Simulation summary

tetragonal HfFe4B2 [P42/mnm] was studied in r2SCAN meta-GGA, where its resistivity times mean free path along worst axis equals 13.5 ×10⁻¹⁶ Ω m² and its spin polarisation of current equals 43 %. Within r2SCAN meta-GGA, monoclinic Sc2Rh2In3 [C2/m] is found to have a resistivity times mean free path along worst axis of 24.1 ×10⁻¹⁶ Ω m².